Simulation summary

Within PET-OMat-S (machine-learned potential), Zr₄C₃N (Pm3̄m) is found to have a mixing energy relative to ZrN and ZrC in the Fm3̄m structure of -43.89 meV/atom.
Zr₄CN₃ (Pm3̄m) was studied in PET-OMat-S (machine-learned potential), where its mixing energy relative to ZrN and ZrC in the Fm3̄m structure equals -33.49 meV/atom.